Calculated properties

PBEsol predicts that a single Mo adatom on Cu(111) with Pt in a quarter of its top layer (remark: not checked against measurements; the added element's arrangement is assumed) has an adatom migration barrier for hopping in the most favorable direction of 0.222 eV.
r2SCAN-D4//ωB97X-D3(BJ) predicts that the gas-phase dissociative ionization e⁻ + GaMe(OH)2 → GaMe(OH) + OH⁺ + 2 e⁻ (remark: not checked against measurements) has a reaction threshold energy from thermochemistry at 0 K of 17.31 eV.
transition-state theory on r2SCAN+rVV10 predicts that the reaction MoO2Cl2 → MoO2Cl* + Cl* at a full inhibitor layer of (dimethylamino)trimethylsilane (bound by SiMe3(NMe2) + H* → SiC3H9* + C2H7N; 3.4 per nm²), less one molecule per cell, on non-crystalline InGaZnO4 with 6.9 surface OH groups per square nanometer (1.16 nm² supercell, gas pressure 10 Pa) (remark: not checked against measurements; one patch of a glass that a learned potential made; the product can fall back, so it assumes a further step that takes 1 s; the slab has a lower form; with estimated vibrations) has a log10 of the net rate per site in s⁻¹ at 250 °C, ignoring competing reactions of 4.0, a log10 of the net rate per site in s⁻¹ at 400 °C, ignoring competing reactions of 0.6 and a log10 of the net rate per site in s⁻¹ at 550 °C, ignoring competing reactions of -1.9.
HSE06-D3(BJ)//r2SCAN+rVV10 gives the reaction [C4H7O2]* + MoCl5 → Cl* + [C4H7O2]MoCl4 at a full inhibitor layer of butanoic acid (bound by nPrCOOH + NH2* → C4H7O2* + NH3; 4.3 per nm²), less one molecule per cell, on NH2/NH-terminated amorphous Si3N4 (4.3 NH2/nm², 4.3 NH/nm²) (A = 1.16 nm² per cell) (remark: not checked against measurements; an unconfirmed saddle; its edge-sharing tetrahedra may be unusually reactive; one patch of a glass that a learned potential made; the slab has a lower form) a ΔE‡ relative to the separated reactants of 1.25 eV and an activation barrier from the adsorbed state of 2.24 eV.
r²SCAN gives an O atom (bonded to 2 Ga and 1 Zn; 3.29 Å from the defect) at interstitial H (charge +1; as a hydroxyl; nearest metals Ga at 2.4 Å, Ga at 2.4 Å, Zn at 2.4 Å, Ga at 2.7 Å and Zn at 2.9 Å) in amorphous In-Ga-Zn oxide (In:Ga:Zn = 1:2:1) (remark: such values missed their lab check; a learned potential made the glass) an electric quadrupole coupling constant C_Q of the O-17 nucleus of -5.34 MHz and an electric-field-gradient (EFG) asymmetry η of 0.70.
transition-state theory on optB88-vdW//r2SCAN+rVV10 predicts that the reaction O-H* + RuO4 → O-RuO3(OH)* at a full inhibitor layer of CF3COOH (bound by CF3COOH + OH* → C2O2F3* + H2O; 3.4 per nm²), less one molecule per cell, on amorphous SiO2 with 4.1 OH per nm² (1.45 nm² cell, gas at 10 Pa) (remark: not checked against measurements; one patch of a glass that a learned potential made; the slab has a lower form; with estimated vibrations) has an Arrhenius activation energy for reaction from the adsorbed state (250 °C) of 1.09 eV, a log10 of the surface reaction rate constant relative to the adsorbed state, k in s⁻¹, T = 250 °C of 0.7, a base-10 logarithm of the reverse rate coefficient in s⁻¹ at 250 °C of 11.9 and a log10 of the site-normalised forward rate (s⁻¹) at 250 °C, reverse step neglected of -6.5.
r2SCAN on PBEsol geometries predicts that a random distribution of Al on the Ti sublattice of hexagonal Ti (space group P63/mmc) (c = 12.0/100 per lattice site) has a N(E_F) of 0.83 states/(eV atom).
RPBE on r2SCAN geometries gives Si substituting for Ti in amorphous TiSi (avg. over sites) (remark: not checked against measurements; a learned potential made the glass; sites were chosen for an easy hop of the host's atom) a hopping barrier to a neighbouring vacant Ti site of 0.42 eV.